crystal  space group  functional  calculated G0W0+SOC direct band gap [eV]  lowest direct bandgap relative to the fundamental bandgap (one-shot GW with spin-orbit interaction) [eV]
ZnCN2  I-42d  G₀W₀@r2SCAN (with r2SCAN's spin-orbit coupling added)  6.06  0.43
tetragonal PbZrO4  No. 88  G₀W₀@r2SCAN (with r2SCAN's spin-orbit coupling added)  3.09  0.00
tetragonal Ga2GeSe  No. 122  G₀W₀@r2SCAN (with r2SCAN's spin-orbit coupling added)  1.05  0.00
Bi2MgSnO6  R3  G₀W₀@r2SCAN (with r2SCAN's spin-orbit coupling added)  4.40  0.27
orthorhombic HgCdTeSe  No. 24  G₀W₀@r2SCAN (with r2SCAN's spin-orbit coupling added)  0.38  0.00
Ga4SnSb2Te  I-4  G₀W₀@r2SCAN (with r2SCAN's spin-orbit coupling added)  0.33  0.00
monoclinic Ga4SnSe7  No. 7  G₀W₀@r2SCAN (with r2SCAN's spin-orbit coupling added)  2.99  0.02
monoclinic Bi3InTa4O16  No. 3  G₀W₀@r2SCAN (with r2SCAN's spin-orbit coupling added)  4.44  0.13